Simulation summary

crystal	functional	N(E) within ~0.2 eV of E_F [states/eV per atom]	average Fermi velocity [10⁵ m/s]
fluorite-type Ga₂Au	RPBE	0.298	11.36